{"formula": "Ba2Cu2In", "sg": "C2/c", "xc": "DFT-r2SCAN", "Vzz(Ba) [×10²¹ V/m²]": 8.02, "quadrupole asymmetry parameter for barium": 0.82, "magnitude of CQ(Ba) [MHz]": 45.7, "position of the highest-frequency peak in the barium NQR spectrum [MHz]": 25.3, "Vzz(Cu) [×10²¹ V/m²]": 6.75, "quadrupole asymmetry parameter for copper": 0.27}
{"formula": "MnPt5", "sg": "P-62m", "xc": "DFT-r2SCAN", "Vzz(Mn) [×10²¹ V/m²]": 0.57, "quadrupole asymmetry parameter for manganese": 0.69, "magnitude of CQ(Mn) [MHz]": 4.54, "position of the highest-frequency peak in the manganese NQR spectrum [MHz]": 1.27}
{"formula": "Ce7Rh3", "sg": "P63mc", "xc": "DFT-r2SCAN", "Vzz(Rh) [×10²¹ V/m²]": -12.4, "quadrupole asymmetry parameter for rhodium": 0.87}
{"formula": "Cu2Hf3Zn3", "sg": "P-62m", "xc": "DFT-r2SCAN", "Vzz(Hf) [×10²¹ V/m²]": 20.6, "quadrupole asymmetry parameter for hafnium": 0.57, "magnitude of CQ(Hf) [MHz]": 1677, "position of the highest-frequency peak in the hafnium NQR spectrum [MHz]": 347, "Vzz(Cu) [×10²¹ V/m²]": 0.10, "quadrupole asymmetry parameter for copper": 0.00}
{"formula": "Ca3Rh2Zn3", "sg": "Pnma", "xc": "DFT-r2SCAN", "Vzz(Rh) [×10²¹ V/m²]": -2.85, "quadrupole asymmetry parameter for rhodium": 0.96}
{"formula": "CoGaY", "sg": "Pnma", "xc": "DFT-r2SCAN", "Vzz(Y) [×10²¹ V/m²]": 4.98, "quadrupole asymmetry parameter for yttrium": 0.72, "Vzz(Co) [×10²¹ V/m²]": 2.58, "quadrupole asymmetry parameter for cobalt": 0.60, "magnitude of CQ(Co) [MHz]": 26.2, "position of the highest-frequency peak in the cobalt NQR spectrum [MHz]": 5.40}
{"formula": "K2PbS4Zn2", "sg": "C2/m", "xc": "r2SCAN+rVV10", "Vzz(Zn) [×10²¹ V/m²]": -4.34, "quadrupole asymmetry parameter for zinc": 0.46, "magnitude of CQ(Zn) [MHz]": 12.8, "position of the highest-frequency peak in the zinc NQR spectrum [MHz]": 3.70}
{"formula": "Y2Pt4InGe3", "sg": "P-4m2", "xc": "DFT-r2SCAN", "Vzz(Y) [×10²¹ V/m²]": 3.68, "quadrupole asymmetry parameter for yttrium": 0.43, "Vzz(In) [×10²¹ V/m²]": -9.82, "quadrupole asymmetry parameter for indium": 0.00, "magnitude of CQ(In) [MHz]": 183, "position of the highest-frequency peak in the indium NQR spectrum [MHz]": 30.5}
{"formula": "Bi2In9Zn", "sg": "P4/mmm", "xc": "DFT-r2SCAN", "Vzz(Zn) [×10²¹ V/m²]": 1.04, "quadrupole asymmetry parameter for zinc": 0.00, "magnitude of CQ(Zn) [MHz]": 3.07, "position of the highest-frequency peak in the zinc NQR spectrum [MHz]": 0.920, "Vzz(Bi) [×10²¹ V/m²]": 10.8, "quadrupole asymmetry parameter for bismuth": 0.00}
{"formula": "AuCu2Zn5", "sg": "Fmmm", "xc": "DFT-r2SCAN", "Vzz(Cu) [×10²¹ V/m²]": 1.18, "quadrupole asymmetry parameter for copper": 0.88, "magnitude of CQ(Cu) [MHz]": 6.26, "position of the highest-frequency peak in the copper NQR spectrum [MHz]": 3.51}
{"formula": "Sr2IrCu3Sn4", "sg": "P-4m2", "xc": "DFT-r2SCAN", "Vzz(Sr) [×10²¹ V/m²]": -1.12, "quadrupole asymmetry parameter for strontium": 0.45, "magnitude of CQ(Sr) [MHz]": 8.29, "position of the highest-frequency peak in the strontium NQR spectrum [MHz]": 1.36}
{"formula": "CuO10P2V2", "sg": "P21/c", "xc": "r2SCAN+U", "Vzz(Cu) [×10²¹ V/m²]": -19.6, "quadrupole asymmetry parameter for copper": 0.10, "magnitude of CQ(Cu) [MHz]": 104, "position of the highest-frequency peak in the copper NQR spectrum [MHz]": 52.2, "Vzz(V) [×10²¹ V/m²]": 9.49, "quadrupole asymmetry parameter for vanadium": 0.07}